Calculated properties

HSE06@PBE gives cotunnite-type barium dichloride a calculated smallest direct gap of 6.465 eV.
DFT (r2SCAN) predicts that PbSiC$_2$ in #186 has a calculated smallest direct gap of 0.842 eV.